Computed values

We ran DFT (PBEsol) on Cu substituting for Ni in Rh7Ni (Fm-3m) (1 in 4) and found that its a is 7.512 Å, its average of the 12 shortest interatomic distances from the doping site is 2.671 Å and its relative variation of the volume per atom is 0.220 %.
We ran r2SCAN meta-GGA on a neutral vacant La site (16-fold site) in monoclinic LaPtNi2 (C2/m, No. 12) (36 atoms/cell) and found that its density of electronic states g(E) within roughly 0.4 eV on either side of the Fermi level is 0.686 states/eV per atom, its spin polarization P close to the Fermi level is -34.07 %, its cell spin magnetic moment is 5.73 Bohr magnetons and its largest local magnetic moment (spin contribution) is 0.501 Bohr magnetons.